First-principles data

Crystal & Symmetry & Case & Functional & Remark & Result \\
\hline
Hf(OiPr)4 adsorbed on Si(100)-(2×1), with one Cl on each dimer atom & - & coverage 0.42 per nm², intact & HSE06-D3//r2SCAN+rVV10 & not checked against measurements; counts from the monomer, though the vapour can be largely dimers & adsorption energy, defined as E(adsorbate/surface) − E(surface) − E(free adsorbate) -0.83 eV \\
reaction [MoO$_{3}$(OH)]⁻ + Cl⁻ + H⁺ ⇌ [MoO$_{3}$Cl]⁻ + H$_{2}$O in aqueous solution & - & - & ωB97M-V/SMD//B3LYP-D4 with no outer waters and a literature proton hydration energy & not checked against measurements, and ωB97M-V/SMD's mean absolute error on binding constants is 8.1 log units & decimal logarithm of the equilibrium constant K at 25 °C 4.9; standard Gibbs free energy change for the reaction at 25 °C -27.9 kJ/mol \\
the aqueous reaction HCl + InCl2(AsH2)(H2O) → AsH3 + InCl3(H2O) & - & undissociated molecules at 1 mol/L in pure water, no explicit solvent & LC-ωPBE-D3(BJ)/SMD//B3LYP-D4 & checked against only a few measurements & Gibbs free energy of reaction at 25 °C -35.2 kJ/mol \\
Ru (0001), bare & - & RuO4 adsorbed on a full inhibitor layer of 2,2,6,6-tetramethyl-3,5-heptanedione (enol) (bound by Hthd → C11H19O2* + ½ H2; 1.9 per nm²), less one molecule per cell,, 1.57 nm² cell, gas at 10 Pa & transition-state theory on r2SCAN+rVV10 & not checked against measurements; the adsorbed precursor has a lower state, perhaps behind a barrier; with estimated vibrations & log10 θ$_{eq}$ of the intact molecule at 250 °C, neglecting reactions 0.0 \\
amorphous porous organosilicate (SiCOH) with a 2:3 molar ratio of methyl groups to silicon (Si$_{27}$C$_{18}$O$_{45}$H$_{54}$ structural model) & - & reaction Si-CH3 + HCl → Si-Cl + CH4 of one molecule with one Si-CH3 bond, at one 1.84 Å bond picked for a low product, with the attacked Si bonded to 3 O and 1 C, and the leaving C to 3 H and 1 Si at angles of 110°, 111° and 111° to the bond & r2SCAN+rVV10 & the glass is a bond-switching model & calculated band gap E$_{g}$ at Γ of the pristine host (no molecule present) 6.24 eV; calculated Γ-point electronic gap of the cell in the initial state (molecule in place, not yet reacted) 6.20 eV; calculated E$_{g}$ (Γ point, TS) 4.83 eV; calculated band gap E$_{g}$ of the simulation cell (Γ point, product) 6.31 eV \\
TaSi$_{2}$ & P6$_{2}$22 & Ta lattice sites left vacant at random, 5.8 per 100 lattice sites, or 17% of the Ta sites, atoms at rest, averaged over directions & r2SCAN + Kubo-Greenwood on PBEsol geometries & not checked against measurements & residual (zero-temperature) resistivity 182 μΩ cm; ratio of residual resistivity ρ$_{0}$ to defect content 31 μΩ cm per % of sites \\
F⁺ elimination from ReOF$_{3}$⁺ in vacuum to yield ReOF$_{2}$ & - & - & ωB97M-V//ωB97X-D3(BJ) & not checked against measurements & 0 K dissociation energy 11.71 eV \\
Mn at the Σ11 (332)[1$\bar{1}$0] STGB in fcc Cu & - & substituting for Cu, 3.34 solute atoms per nm² & r2SCAN + Landauer transport & this method missed its lab check on pure metals' clean boundaries; the functionals differ widely on the added resistance; what a magnetic solute adds depends strongly on the functional; may not be converged & spin-up RA product 0.365 fΩ m²; RA of the spin-down channel alone 0.594 fΩ m² \\
gaseous TiCpF⁻ & - & quartet, anion of: (cyclopentadienyl)fluorotitanium & ωB97X-D3(BJ) & a ground state's spin is unsure & net atomic charge of titanium in the Hirshfeld scheme -0.05 e; sum of Hirshfeld atomic charges over the C5H5 ligand -0.56 e; net atomic charge of fluorine in the Hirshfeld scheme -0.40 e; Hirshfeld spin population on the Ti atom 2.50; Hirshfeld spin density on the cyclopentadienyl ligand 0.48; Hirshfeld spin population on the F atom 0.02 \\
baddeleyite-type HfO$_{2}$ & - & point defect N$_\text{O}$, in its lowest form at each charge & DFT-r2SCAN & not checked against measurements & (+2/+4) defect level above the top of the valence band 0.43 eV; pressure derivative of the (+4/+2) level position above the valence-band maximum -18 meV/GPa; pressure coefficient of E$_{C}$ − ε(+4/+2) 23 meV/GPa \\
Pt & Fm$\bar{3}$m & cleavage fracture on (111) planes, cut between atomic planes 2.27 Å apart & DFT-r2SCAN & a lower, probably false magnetic state was set aside & cleavage stress σ at an opening of 1.4 Å (unrelaxed) 10.5 GPa; cleavage stress σ at an opening of 1.9 Å (unrelaxed) 5.13 GPa; cleavage stress σ at an opening of 2.6 Å (unrelaxed) 1.60 GPa; cleavage stress σ at an opening of 3.6 Å (unrelaxed) 0.29 GPa \\
otherwise hydrogen-terminated Si(001) 2x1 surface & - & reaction AsH2C(CH3)3(g) → AsHC(CH3)3* + H* (dissociative adsorption; AsHC(CH3)3 goes to the Si atom and H to the Ge atom) at the two atoms of one dimer (bare Si and bare Ge), 2.36 nm² cell & HSE06-D3(BJ)//r2SCAN+rVV10 & r2SCAN+rVV10 missed its lab check on barriers & E$_{a}$ (relative to the adsorbed state) 0.64 eV; ΔE‡ measured from the infinitely separated reactants -0.96 eV; activation energy for the back reaction 1.54 eV \\
a-In-Ga-Zn-O (In:Ga:Zn = 5:1:6) containing an H_i defect & - & 162-atom sample no. 6 & DD-PBE0 & a learned potential made the glass; not checked against measurements & +1/-1 charge-state transition level measured downward from the CBM (each charge at its preferred site, non-hydride configurations excluded at -1) -0.62 eV; trap depth below E$_{C}$ of the (+1/-1) level, with the energetically preferred site taken for each charge -0.43 eV \\
tetragonal P4mm PbTiO$_{3}$(001) ferroelectric capacitor with Cr(001) electrodes under short-circuit boundary conditions & - & 17 cation planes thick, ending in TiO2, bcc Cr strained to fit the film, abrupt single-domain model, planes counted from the interface that the polarization points away from & r2SCAN+rVV10 & not checked against measurements & electronic density of states D(E$_{F}$) in cation layer 13 0.38 per eV per cation; electronic density of states D(E$_{F}$) in cation layer 14 0.0076 per eV per cation; electronic density of states D(E$_{F}$) in cation layer 15 0.55 per eV per cation; electronic density of states D(E$_{F}$) in cation layer 16 0.073 per eV per cation; electronic density of states D(E$_{F}$) in cation layer 17 0.39 per eV per cation \\
amorphous mixed oxide of indium, gallium and zinc in the atomic proportions 2:3:1 & - & O atom (bonded to 1 In and 3 Ga at 2.01 to 2.18 Å), defect-free, quenched sample 1 & r2SCAN with semicore states & such values missed their lab check; a learned potential made the glass & electric quadrupole coupling constant C_Q of the O-17 nucleus -2.58 MHz \\
amorphous Al$_{2}$O$_{3}$ with 7.2 OH per 100 Å² of surface & - & MoOCl4 adsorbed, 1.11 nm² cell & transition-state theory on r2SCAN+rVV10 & not checked against measurements; includes a surface proton's move; one patch of a glass that a learned potential made; the slab has a lower form & k$_{B}$ T² d ln k$_{des}$/dT for molecular desorption at 250 °C 1.47 eV; log10 of the prefactor of molecular desorption in s⁻¹ at 250 °C 17.8; log10[k$_{des}$,mol (s⁻¹)] at 150 °C 0.2; log10[k$_{des}$,mol (s⁻¹)] at 250 °C 3.6; log10[k$_{des}$,mol (s⁻¹)] at 350 °C 5.8; log10[k$_{des}$,mol (s⁻¹)] at 450 °C 7.4 \\
single Na atom on unsupported 1H-phase MoS$_{2}$ monolayer with one substitutional O at an upper-face S site & - & where it lands from below & r2SCAN+rVV10 & - & electrons lost by Na according to Bader charge analysis 0.91 e; shortest Na-S distance 2.75 Å \\
gas-phase dissociation AsH2(OSiMe3)⁻ → AsH(OSiMe3)⁻ + H & - & - & ωB97M-V//ωB97X-D3(BJ) & not checked against measurements & 0 K dissociation energy 1.76 eV \\
the reaction RhCl(CO)2* + H* → Rh(CO)2* + HCl* on Si-terminated MnP-type RhSi(011) (axes b < a < c) & - & - & harmonic transition-state theory on rev-vdW-DF2 & this method missed its lab check on barriers & log₁₀(k$_{1}$/s⁻¹), forward step, per site with θ = 1 for each adsorbed reactant, T = 200 °C 0.6; log₁₀(k$_{1}$/s⁻¹), forward step, per site with θ = 1 for each adsorbed reactant, T = 300 °C 3.1; log₁₀(k$_{1}$/s⁻¹), forward step, per site with θ = 1 for each adsorbed reactant, T = 400 °C 4.9; lg(k$_{rev}$/s⁻¹) at 300 °C, site-normalised, unit coverages 6.7 \\
Pca2₁ ZrO$_{2}$ with 12.5% Lu on cation sites, compensated by vacancies on 3.12% of O sites & - & stress-free, one quasi-random Zr28Lu4O62 cell, single domain, axis 1 the long one and 3 along the polarization as counted from fluorite & DFT-PBEsol & not checked against measurements & stiffness matrix element C11 328 GPa; stiffness matrix element C22 370 GPa; stiffness matrix element C33 361 GPa; stiffness matrix element C23 130 GPa; stiffness matrix element C13 106 GPa; stiffness matrix element C12 140 GPa \\
elementary step SiH$_{3}$N(C(CH$_{3}$)(NCH$_{3}$))(CH$_{3}$)* → SiH$_{2}$N(C(CH$_{3}$)(NCH$_{3}$))(CH$_{3}$)* + H* on NiSi(111) with mixed Ni/Si termination & - & - & harmonic transition-state theory on r2SCAN+rVV10//rev-vdW-DF2 & the same calculation in rev-vdW-DF2 missed its lab check on barriers; the barrier may be too low, as DFT didn't follow the whole path; it probably has a faster way to split & log10(k$_{f}$/s⁻¹) at 200 °C 12.7; log10(k$_{f}$/s⁻¹) at 300 °C 12.8; log10(k$_{f}$/s⁻¹) at 400 °C 12.9; lg(k$_{rev}$/s⁻¹) at 300 °C, site-normalised, unit coverages 5.1; log10 of the reactive uptake coefficient per gas-surface collision at T = 300 °C 0.0 \\
amorphous mixed oxide of indium, gallium and zinc in the atomic proportions 2:1:1 & - & O atom (bonded to 3 In and 1 Ga; 3.00 Å from the defect) at an O vacancy holding two H (charge 0; as two H on metals; the missing O was bonded to 1 In, 1 Ga and 2 Zn; nearest metals In at 1.9 Å, Ga at 2.0 Å, Zn at 2.1 Å, Zn at 2.2 Å and Zn at 3.6 Å) & LAK on r2SCAN geometries & such values missed their lab check; a learned potential made the glass; the sign means little, as η is near 1 & electric quadrupole coupling constant C_Q of the O-17 nucleus 2.48 MHz \\
AlMe2Cl adsorbed on a free monolayer of h-BN & - & coverage 0.74 per nm², intact & ωB97M-V//r2SCAN+rVV10 & not checked against measurements; counts from the monomer, though the vapour can be largely dimers & adsorption energy, defined as E(adsorbate/surface) − E(surface) − E(free adsorbate) -0.70 eV \\
the aqueous reaction HF + SiH(GeH3)(SiH3)2 → SiHF(GeH3)(SiH3) + SiH4 & - & undissociated molecules at 1 mol/L in pure water, no explicit solvent & r2SCAN-D4/SMD//B3LYP-D4 & checked against only a few measurements; the continuum hydrates HF too weakly & Gibbs free energy of reaction at 25 °C -86.8 kJ/mol \\